Simulation summary

r2SCAN+rVV10 run on clean Si(001)-(2×1), reaction GeH4(g) → GeH3* + H* (dissociative adsorption; GeH3 goes to the P atom and H to the Si atom) at the two atoms of one dimer (bare Si and bare P), 2.36 nm² slab cell finished: transition-state interatomic distance of the Ge–P bond made in the reaction = 2.88 angstrom, transition-state interatomic distance of the H–Si bond made in the reaction = 1.58 angstrom, TS bond length of the Ge–H bond that is cleaved = 1.87 angstrom, lower limit of the transition-state imaginary frequency = 209 1/cm